DFT results

| crystal | case | functional | remark | shortest O-Au bond length between adsorbate and surface [Å] | maximum adsorption-induced Mo–O bond length change [Å] | maximum adsorption-induced Mo–Cl bond length change [Å] |
|---|---|---|---|---|---|---|
| MoO2Cl2 on clean Au(111) | adsorbed without dissociation, 0.86/nm² | r²SCAN+rVV10 | the real surface's reconstruction is left out | 2.63 | 0.018 | 0.007 |